Crystal, Symmetry, Method, Remark, Mixing energy relative to NiO2 and PtO2 in the P-3m1 structure [meV/atom]
NiPtO4, No. 10, PET-OMat-S (machine-learned potential), doubtful: it includes the strain energy of another functional's geometry, 2.726
Ni3PtO8, No. 164, HSE12, doubtful: it includes the strain energy of another functional's geometry, 30.00